aqueous conversion of [Ru(NO3)(OH)3(H2O)2] (octahedral, triplet, ligand bound by 1 O) to [Ru(NO3)(OH)3(H2O)] (trigonal bipyramidal, singlet, ligand bound by 1 O), balanced by liquid water; ligand, in any protonation state: nitrate by PBE0-D3(BJ)/SMD//B3LYP-D4 with no outer waters (remark: not checked against measurements) => standard Gibbs free energy change at 25 °C -5.5 kJ/mol
aqueous conversion of [WO(C2H4NO2)(OH)2(H2O)] (octahedral, doublet, ligand bound by 1 amine N and 1 carboxyl O) to [WO(C2H5NO2)(OH)3] (trigonal bipyramidal, doublet, ligand bound by 1 carboxyl O, protonated at amine N), balanced by liquid water; ligand, in any protonation state: glycinate by ωB97M-V/SMD//B3LYP-D4 with 12 explicit outer waters and a learned potential's vibrations (remark: not checked against measurements; unsure by about 10 kJ/mol) => standard Gibbs free energy change at 25 °C 18.0 kJ/mol
aqueous conversion of [Cu(C6H5N3)2(H2O)4]²⁺ (octahedral, doublet, ligand bound by 2 ring N, protonated at ring N ×2) to [Cu(C6H5N3)2(H2O)2]²⁺ (square planar, doublet, ligand bound by 2 ring N, protonated at ring N ×2), balanced by liquid water; ligand, in any protonation state: benzotriazole by PBE0-D3(BJ)/SMD//B3LYP-D4 with no outer waters (remark: not checked against measurements) => standard Gibbs free energy change at 25 °C 10.1 kJ/mol
aqueous conversion of [Cu(C3H5O3)(H2O)2] (distorted T-shaped, singlet, ligand bound by 1 carboxyl O, protonated at alcohol O) to [Cu(C3H5O3)(H2O)] (T-shaped, singlet, ligand bound by 1 alcohol OH and 1 carboxyl O, protonated at coordinated alcohol O), balanced by liquid water; ligand, in any protonation state: L-lactate by PBE0-D3(BJ)/SMD//B3LYP-D4 with no outer waters (remark: not checked against measurements) => standard Gibbs free energy change at 25 °C 1.1 kJ/mol
aqueous conversion of [Ce(C5H7NO4)(H2O)5]⁺ (square antiprismatic, doublet, ligand bound by 1 amine N and 2 carboxyl O) to [Ce(C5H7NO4)(H2O)6]⁺ (capped square antiprismatic, doublet, ligand bound by 1 amine N and 2 carboxyl O), balanced by liquid water; ligand, in any protonation state: L-glutamate by ωB97M-V/SMD//B3LYP-D4 with 12 explicit outer waters and a learned potential's vibrations (remark: not checked against measurements; unsure by about 10 kJ/mol) => standard Gibbs free energy change at 25 °C 11.0 kJ/mol
the aqueous conversion of [CeF4(H2O)3]⁻ (capped trigonal prismatic, doublet) to [CeF4(H2O)2]⁻ (octahedral, doublet), balanced by liquid water by ωB97M-V/SMD//B3LYP-D4 with 12 explicit outer waters and a learned potential's vibrations (remark: not checked against measurements; unsure by about 10 kJ/mol) => standard Gibbs free energy change at 25 °C 12.0 kJ/mol
aqueous conversion of [Ti(SO4)2(H2O)4] (pentagonal bipyramidal, singlet, ligand bound by 3 sulfuryl O) to [Ti(HSO4)(SO4)(OH)(H2O)3] (octahedral, singlet, ligand bound by 2 sulfuryl O, protonated at sulfuryl O), balanced by liquid water; ligand, in any protonation state: sulfate by LC-ωPBE-D3(BJ)/SMD//B3LYP-D4 with no outer waters (remark: not checked against measurements) => standard Gibbs free energy change at 25 °C -21.4 kJ/mol
the aqueous conversion of [MoO2(C7H4O3)(OH)(H2O)]⁻ (distorted octahedral, singlet, ligand bound by 1 carboxyl O and 1 phenolic O) to [MoO2(C7H4O3)(OH)]⁻ (trigonal bipyramidal, singlet, ligand bound by 1 carboxyl O and 1 phenolic O), balanced by liquid water; ligand, in any protonation state: salicylate by ωB97M-V/SMD//B3LYP-D4 with no outer waters (remark: not checked against measurements) => standard Gibbs free energy change at 25 °C -3.6 kJ/mol
the aqueous conversion of [VF2(OH)2(H2O)2]⁻ (distorted octahedral, triplet) to [VF2(OH)2]⁻ (tetrahedral, triplet), balanced by liquid water by PBE0-D3(BJ)/SMD//B3LYP-D4 with no outer waters (remark: not checked against measurements) => standard Gibbs free energy change at 25 °C -5.1 kJ/mol
aqueous conversion of C4H5O5⁻ (singlet, protonated at alcohol O and carboxyl O) to C4H5O5⁻ (singlet, closed by a hydrogen bond from an acidic OH to another of its oxygens, protonated at alcohol O and carboxyl O), ligand, in any protonation state: L-malate by ωB97M-V/SMD//B3LYP-D4 with 12 explicit outer waters and a learned potential's vibrations (remark: not checked against measurements; unsure by about 10 kJ/mol) => standard Gibbs free energy change at 25 °C 3.0 kJ/mol
aqueous conversion of [Hf(C5H7O2)2(OH)2(H2O)] (pentagonal bipyramidal, singlet, ligand bound by 4 carbonyl O) to [Hf(C5H7O2)2(OH)2] (octahedral, singlet, ligand bound by 4 carbonyl O), balanced by liquid water; ligand, in any protonation state: acetylacetonate by PBE0-D3(BJ)/SMD//B3LYP-D4 with no outer waters (remark: not checked against measurements) => standard Gibbs free energy change at 25 °C -23.0 kJ/mol
the aqueous conversion of [La(C3H2O4)(OH)(H2O)6] (square antiprismatic, singlet, ligand bound by 1 carboxyl O) to [La(C3H2O4)(OH)(H2O)3] (octahedral, singlet, ligand bound by 2 carboxyl O), balanced by liquid water; ligand, in any protonation state: malonate by ωB97M-V/SMD//B3LYP-D4 with 12 explicit outer waters and a learned potential's vibrations (remark: not checked against measurements; unsure by about 10 kJ/mol) => standard Gibbs free energy change at 25 °C 23.0 kJ/mol
the aqueous conversion of [Hf(C6H4O2)(H2O)6]²⁺ (dodecahedral, singlet, ligand bound by 2 phenolic O) to [Hf(C6H5O2)(OH)(H2O)5]²⁺ (dodecahedral, singlet, ligand bound by 1 phenolic O and 1 phenolic OH, protonated at coordinated phenolic O), balanced by liquid water; ligand, in any protonation state: catecholate by r²SCAN-D4/SMD//B3LYP-D4 with no outer waters (remark: not checked against measurements) => standard Gibbs free energy change at 25 °C 13.7 kJ/mol
aqueous conversion of [Cr(C3H3O4)(H2O)4]²⁺ (octahedral, quartet, ligand bound by 2 carboxyl O, protonated at carboxyl O) to [Cr(C3H3O4)(H2O)5]²⁺ (octahedral, quartet, ligand bound by 1 carboxyl O, protonated at carboxyl O), balanced by liquid water; ligand, in any protonation state: malonate by ωB97M-V/SMD//B3LYP-D4 with 12 explicit outer waters and a learned potential's vibrations (remark: not checked against measurements; unsure by about 10 kJ/mol) => standard Gibbs free energy change at 25 °C 9.0 kJ/mol
aqueous conversion of [TeOCl(OH)2(H2O)]⁻ (distorted square pyramidal, singlet) to [TeOCl(OH)2]⁻ (seesaw, singlet), balanced by liquid water by PBE0-D3(BJ)/SMD//B3LYP-D4 with no outer waters (remark: not checked against measurements) => standard Gibbs free energy change at 25 °C -16.0 kJ/mol
the aqueous conversion of [Y(C2HO4)(H2O)6]²⁺ (square antiprismatic, singlet, ligand bound by 2 carboxyl O, protonated at carboxyl O) to [Y(C2HO4)(H2O)8]²⁺ (capped square antiprismatic, singlet, ligand bound by 1 carboxyl O, protonated at carboxyl O), balanced by liquid water; ligand, in any protonation state: oxalate by ωB97M-V/SMD//B3LYP-D4 with 12 explicit outer waters and a learned potential's vibrations (remark: not checked against measurements; unsure by about 10 kJ/mol) => standard Gibbs free energy change at 25 °C 14.0 kJ/mol
aqueous conversion of [Mg(C6H5O2)(H2O)4]⁺ (octahedral, singlet, ligand bound by 1 phenolic O and 1 phenolic OH, protonated at coordinated phenolic O) to [Mg(C6H5O2)(H2O)3]⁺ (trigonal bipyramidal, singlet, ligand bound by 1 phenolic O and 1 phenolic OH, protonated at coordinated phenolic O), balanced by liquid water; ligand, in any protonation state: catecholate by r²SCAN-D4/SMD//B3LYP-D4 with no outer waters (remark: not checked against measurements) => standard Gibbs free energy change at 25 °C 17.6 kJ/mol
aqueous conversion of [WO2(C2H3O2)(OH)(H2O)2] (octahedral, singlet, ligand bound by 1 carboxyl O) to [WO2(C2H4O2)(OH)2(H2O)] (octahedral, singlet, ligand bound by 1 carboxyl O, protonated at carboxyl O), balanced by liquid water; ligand, in any protonation state: acetate by ωB97M-V/SMD//B3LYP-D4 with 12 explicit outer waters and a learned potential's vibrations (remark: not checked against measurements; unsure by about 10 kJ/mol) => standard Gibbs free energy change at 25 °C 12.0 kJ/mol
aqueous conversion of [Bi(C2H4NO2)2(H2O)3]⁺ (roughly pentagonal bipyramidal, singlet, ligand bound by 2 amine N and 2 carboxyl O) to [Bi(C2H4NO2)2(H2O)2]⁺ (octahedral, singlet, ligand bound by 2 amine N and 2 carboxyl O), balanced by liquid water; ligand, in any protonation state: glycinate by PBE0-D3(BJ)/SMD//B3LYP-D4 with no outer waters (remark: not checked against measurements) => standard Gibbs free energy change at 25 °C -5.6 kJ/mol